Simulation summary

r²SCAN+rVV10 run on monoclinic Ag₂HgSnTe₂S₂ (C2, No. 5) finished: V/N = 28.2 Å³ per atom
DFT-r2SCAN run on orthorhombic CdZn₄O₅ (Cmc2₁, No. 36) finished: formation energy per atom = -1.54 eV/atom
DFT-r2SCAN run on orthorhombic CaTeO₄ (Pbcn, No. 60), neutral Va_O center, O-rich chemical potentials finished: defect formation enthalpy ΔHf = 2.22 eV
r²SCAN+U+rVV10 run on Rb2NiO2 (I4/mmm), (001) surface (remark: about 1.0 eV more on a face of like energy) finished: EA (semi-local DFT) = 0.98 eV, IE (semilocal DFT) = 3.63 eV
DFT-r2SCAN run on AlZr4N3 (P63/mmc), (10-12) surface finished: γ_surf = 1.97 J/m²
DFT-r2SCAN run on hexagonal Al(IO₃)₃ (P6₃, No. 173) finished: calculated VBM–CBM gap = 4.00 eV
DFT-r2SCAN run on monoclinic MnNi₃Ga (C2/c, No. 15), (010) facet finished: work function = 4.15 eV
DFT-r2SCAN run on hexagonal Li2O2 (P63/mmc), (20-21) surface finished: γ_surf = 0.81 J/m²